DFT results

- substitutional N on the O site in amorphous In-Zn-O (In:Zn = 2:1), in place of an O atom that had three In neighbors at 2.04, 2.05 and 2.11 Å, Fermi level at the bottom of the conduction band, with 1/2 N$_2$ and 1/2 O$_2$ as references: HSE06 (relaxed in HSE06) (remark: a learned potential made the glass; not checked against measurements, and a related check on crystals missed; one site in one model; includes a lasting rearrangement of the glass) formation energy in charge state +1 5.46 eV
- orthorhombic antipolar polymorph of Hf$_{0.5}$Zr$_{0.5}$O$_2$ with Pbca symmetry, fully relaxed, single Hf$_{16}$Zr$_{16}$O$_{64}$ SQS: r2SCAN+rVV10 cell volume per cation 33.26 Å3
- H-covered Si(001)-(2×1) with unrebonded SB step edges, apart from the reacting sites, reaction SiH3CH3(g) → SiH3* + CH3* (dissociative adsorption) at two neighbouring atoms of a step's edge (bare Si and bare Si), 4.73 nm² surface cell: r2SCAN+rVV10 Si-Si bond length of the newly formed bond in the product 2.35 Å, C-Si bond length of the newly formed bond in the product 1.89 Å
- SiMe3F adsorbed on α-cristobalite SiO2(101) with 4.9 single silanols per nm², molecular adsorption, coverage 0.61 nm⁻²: r2SCAN+rVV10 (remark: this method missed its lab check) electronic adsorption energy ΔE$_{ads}$, exothermic negative -0.58 eV